First-principles data

* BaZnOPo (space group P63mc): PET-MAD-S 1.6 (machine-learned potential) arithmetic mean of the Voigt and Reuss shear moduli 24.48 GPa, polycrystalline Young's modulus (Hill) 62.63 GPa, c11 89.55 GPa, c12 40.88 GPa, c13 25.18 GPa, c33 71.16 GPa
* GaAl2Sb3 (space group C222): GGA-PBEsol arithmetic mean of the Voigt and Reuss shear moduli 29.52 GPa, polycrystalline Young's modulus (Hill) 74.72 GPa, polycrystalline Poisson's ratio ν (Hill average) 0.266, Vickers hardness (empirical model) 4.457 GPa, longitudinal wave velocity of the polycrystalline aggregate 4.460 km/s
* ZnGaAlSe3Te (space group P1): PET-OMAD-S (machine-learned potential) arithmetic mean of the Voigt and Reuss shear moduli 23.97 GPa, polycrystalline Young's modulus (Hill) 59.54 GPa, polycrystalline Poisson's ratio ν (Hill average) 0.242, longitudinal wave velocity of the polycrystalline aggregate 3.764 km/s, vt (polycrystal) 2.196 km/s, Debye temperature (elastic) 247.6 K
* InScO3 (space group R3c): LDA arithmetic mean of the Voigt and Reuss shear moduli 74.42 GPa, polycrystalline Young's modulus (Hill) 197.5 GPa, c11 316.2 GPa, c12 168.8 GPa, c13 131.3 GPa
* VRuIr6 (space group P4/mmm): MACE-MPA-0 (machine-learned potential) arithmetic mean of the Voigt and Reuss shear moduli 230.8 GPa, polycrystalline Young's modulus (Hill) 579.0 GPa, c11 725.3 GPa, c12 196.3 GPa, c13 264.4 GPa, c33 636.2 GPa
* Ti2RuNiAl2 (space group P-6m2): SevenNet-l3i5 (machine-learned potential) arithmetic mean of the Voigt and Reuss shear moduli 17.38 GPa, polycrystalline Young's modulus (Hill) 50.32 GPa, c11 203.0 GPa, c12 192.7 GPa, c13 102.2 GPa, c33 242.0 GPa
* Cd3SnS3Se (space group R3m): PET-OMAD-S (machine-learned potential) arithmetic mean of the Voigt and Reuss shear moduli 29.15 GPa, polycrystalline Young's modulus (Hill) 76.67 GPa, c11 108.3 GPa, c12 49.64 GPa, c13 52.51 GPa, c33 96.83 GPa
* Mn3Mg2STe4 (space group R3m): SevenNet-l3i5 (machine-learned potential) (remark: not the ground state) arithmetic mean of the Voigt and Reuss shear moduli 13.31 GPa, polycrystalline Young's modulus (Hill) 35.87 GPa, c11 58.91 GPa, c12 31.61 GPa, c13 25.43 GPa, c33 70.21 GPa
* KSnAlF6 (space group P1): GGA-PBEsol arithmetic mean of the Voigt and Reuss shear moduli 13.60 GPa, polycrystalline Young's modulus (Hill) 33.49 GPa, polycrystalline Poisson's ratio ν (Hill average) 0.231, longitudinal wave velocity of the polycrystalline aggregate 3.219 km/s, vt (polycrystal) 1.904 km/s
* LuInN2 (space group I41/amd): PET-OMAD-S (machine-learned potential) arithmetic mean of the Voigt and Reuss shear moduli 112.6 GPa, polycrystalline Young's modulus (Hill) 269.6 GPa, c11 231.5 GPa, c12 63.38 GPa, c13 119.5 GPa, c33 308.6 GPa
* Y2RuSi (space group Amm2): MACE-MPA-0 (machine-learned potential) arithmetic mean of the Voigt and Reuss shear moduli 32.00 GPa, polycrystalline Young's modulus (Hill) 84.16 GPa, polycrystalline Poisson's ratio ν (Hill average) 0.315, longitudinal wave velocity of the polycrystalline aggregate 4.528 km/s, vt (polycrystal) 2.353 km/s, Debye temperature (elastic) 279.6 K
* In3GaS6 (space group R3): MACE-MPA-0 (machine-learned potential) arithmetic mean of the Voigt and Reuss shear moduli 21.21 GPa, polycrystalline Young's modulus (Hill) 58.26 GPa, c11 118.5 GPa, c12 73.96 GPa, c13 48.61 GPa, c33 114.2 GPa
* Ti2Pt2GeSi (space group R3m): MACE-MPA-0 (machine-learned potential) arithmetic mean of the Voigt and Reuss shear moduli 57.84 GPa, polycrystalline Young's modulus (Hill) 155.8 GPa, c11 251.1 GPa, c12 132.9 GPa, c13 124.4 GPa, c33 260.9 GPa
* InGa2PAs2 (space group Cm): GGA-PBEsol arithmetic mean of the Voigt and Reuss shear moduli 38.77 GPa, polycrystalline Young's modulus (Hill) 97.74 GPa, polycrystalline Poisson's ratio ν (Hill average) 0.261, Vickers hardness (empirical model) 5.854 GPa, longitudinal wave velocity of the polycrystalline aggregate 4.831 km/s
* HfZrNiSi3 (space group Amm2): MACE-MPA-0 (machine-learned potential) arithmetic mean of the Voigt and Reuss shear moduli 58.76 GPa, polycrystalline Young's modulus (Hill) 152.3 GPa, polycrystalline Poisson's ratio ν (Hill average) 0.296, longitudinal wave velocity of the polycrystalline aggregate 5.359 km/s, vt (polycrystal) 2.884 km/s, Debye temperature (elastic) 379.1 K
* RhCuAg3 (space group Cm): MACE-MPA-0 (machine-learned potential) arithmetic mean of the Voigt and Reuss shear moduli 33.47 GPa, polycrystalline Young's modulus (Hill) 90.99 GPa, maximum phonon frequency at Γ (simulation cell) 173.4 cm^-1, mixing energy relative to RhCu4 and RhAg4 in the I4/m structure 55.44 meV per atom, polycrystalline Poisson's ratio ν (Hill average) 0.359, longitudinal wave velocity of the polycrystalline aggregate 3.881 km/s
* MgPb2SnS4 (space group C2/m): PET-OMat-S (machine-learned potential) arithmetic mean of the Voigt and Reuss shear moduli 27.64 GPa, polycrystalline Young's modulus (Hill) 70.54 GPa, polycrystalline Poisson's ratio ν (Hill average) 0.276, longitudinal wave velocity of the polycrystalline aggregate 3.906 km/s, vt (polycrystal) 2.172 km/s, Debye temperature (elastic) 248.7 K
* Hg5S3Se2 (space group R3m): GGA-PBEsol arithmetic mean of the Voigt and Reuss shear moduli 15.01 GPa, polycrystalline Young's modulus (Hill) 41.34 GPa, c11 77.34 GPa, c12 49.25 GPa, c13 40.64 GPa, c33 88.55 GPa
* TiAl7 (space group P2/m): PET-OMAD-S (machine-learned potential) arithmetic mean of the Voigt and Reuss shear moduli 48.01 GPa, polycrystalline Young's modulus (Hill) 122.1 GPa, polycrystalline Poisson's ratio ν (Hill average) 0.272, longitudinal wave velocity of the polycrystalline aggregate 7.064 km/s, vt (polycrystal) 3.955 km/s, Debye temperature (elastic) 520.0 K
* Ga4SnBi2Se (space group I-42m): SevenNet-l3i5+D3(BJ) (machine-learned potential) arithmetic mean of the Voigt and Reuss shear moduli 6.50 GPa, polycrystalline Young's modulus (Hill) 18.57 GPa, c11 54.60 GPa, c12 39.86 GPa, c13 37.12 GPa, c33 50.16 GPa
* LiAlS2 (space group R-3m): PET-MAD-S 1.6 (machine-learned potential) arithmetic mean of the Voigt and Reuss shear moduli 48.01 GPa, polycrystalline Young's modulus (Hill) 115.9 GPa, c11 169.1 GPa, c12 43.20 GPa, c13 20.20 GPa, c33 108.6 GPa
* BaAgSbSe3 (space group P21/m): SevenNet-l3i5 (machine-learned potential) arithmetic mean of the Voigt and Reuss shear moduli 12.79 GPa, polycrystalline Young's modulus (Hill) 33.92 GPa, polycrystalline Poisson's ratio ν (Hill average) 0.326, longitudinal wave velocity of the polycrystalline aggregate 2.922 km/s, vt (polycrystal) 1.484 km/s, Debye temperature (elastic) 161.6 K
* Na6OTe2 (space group P-3m1): PET-OMat-S (machine-learned potential) arithmetic mean of the Voigt and Reuss shear moduli 14.59 GPa, polycrystalline Young's modulus (Hill) 36.61 GPa, c11 44.93 GPa, c12 15.23 GPa, c13 15.62 GPa, c33 41.25 GPa
* Cr5S4 (space group I4/m): PET-OMat-S (machine-learned potential) (remark: not the ground state) arithmetic mean of the Voigt and Reuss shear moduli 80.67 GPa, polycrystalline Young's modulus (Hill) 170.4 GPa, c11 153.5 GPa, c12 30.87 GPa, c13 15.40 GPa, c33 146.5 GPa